Simulation summary

With ωB97X-D3(BJ), we obtain for gaseous MnCp(CO)(PF3) (name: carbonyl(cyclopentadienyl)(trifluorophosphine)manganese) (remark: a ground state's spin is unsure) a shortest Mn-C distance (center to ligand) of 1.853 Å, a longest Mn-C distance (center to ligand) of 2.177 Å, a Mn-P distance of 2.119 Å, a C-Mn-Cp angle of 131 degrees, a C-Mn-P angle of 102 degrees and a Cp-Mn-P angle of 127 degrees.